| Formula | Space group | Case | Functional | Remark | Result |
|---|---|---|---|---|---|
| TaCs₃S₂Se₂ | Fmm2 | - | r²SCAN | - | V/N 39.6 Å³ per atom |
| Zn₃Hg₂S₃Se₂ | R3m | neutral vacant Zn site (Va_Zn) (site 1 of 3), 40-atom cell, chemical potentials of the pure elements | optPBE-vdW | doubtful | formation enthalpy 2.23 eV |
| SnCaF₆ | Fm-3m | (001) face, film 4.2 angstroms in thickness | GGA-PBEsol | - | ionisation energy 8.95 eV |
| Hf₂Cu₄Se₅S | Pm | - | GGA-PBEsol | doubtful: the gap is so narrow that the bands may be inverted | reciprocal of the direction-averaged inverse hole effective mass 0.335 m0 |
| Al₅NiFe₄ | P4/mmm | Pt-on-Ni substitution (Pt_Ni), 1 in every 4 substituted | r²SCAN | doubtful | ΔE_sub -2.35 eV |
| NiHfSi₂ | P4/nmm | Co-on-Ni substitution (Co_Ni), 1 in every 8 substituted | r²SCAN | - | unit-cell parameter a 3.670 Å; c-axis lattice parameter 8.770 Å; average of the 12 shortest interatomic distances from the doping site 2.604 Å; relative change in mean atomic volume -0.024 % |
| Bi₂NiF₈ | - | neutral vacant F site (Va_F) (next to 1 Ni) in a sheet, calculated in a cell of 33 atoms | r²SCAN | - | total spin magnetic moment of the cell 5 μB; highest spin magnetic moment among all atomic sites 1.748 μB |
| β-Nb2C | P-31m | Na substituting for Nb, 1 in 18 | r²SCAN | - | unit-cell parameter a 5.439 Å; c-axis lattice parameter 4.972 Å; average of the 3 shortest interatomic distances from the doping site 2.324 Å; relative change in mean atomic volume 0.840 % |
| In₂ZnAg₂S₅ | Cm | - | GGA-PBEsol | - | ΔE_f -0.49 eV/atom |
| Al₆GaAs₇ | I-4m2 | neutral Al-on-As antisite (Al_As) (site 1 of 4), calculated in a cell of 28 atoms | HSE | doubtful: the moment doesn't fit the electron count, so bands are partly filled on this k-mesh | theoretical widest DOS gap near the Fermi level E_F 0.545 eV; theoretical E_LUMO − E_HOMO 0.000 eV; total spin magnetic moment of the cell 1 μB; highest spin magnetic moment among all atomic sites 0.180 μB |
| Fe₄ScSi₂ | P4₂/mnm | (001) face, film 3.7 angstroms in thickness | GGA-PBEsol | - | electronic density of states near the Fermi level (within about 0.2 eV) 1.165 states/eV per atom; spin polarization near the Fermi level -29.77 %; highest spin magnetic moment among all atomic sites 2.120 μB |
| A15 IrMo₃ | - | Ta-on-Mo substitution (Ta_Mo), 8.33% Ta-doped | r²SCAN | - | electronic density of states near the Fermi level (within about 0.4 eV) 1.026 states/eV per atom |